DFT results

B on Si's site in 3C-SiC (F-43m) (3C polytype, charge 0, spin 1/2, about C3v symmetry, nucleus: C with 3 Si at 1.86 Å, with the most spin) was studied in PBEsol on HSE06 geometries, where its isotropic ¹³C hyperfine coupling constant equals 56.7 MHz, its b(¹³C) (where A∥ = a + 2b) equals 40.5 MHz and its site spin magnetisation (Voronoi-cell integration) equals 0.452 electrons.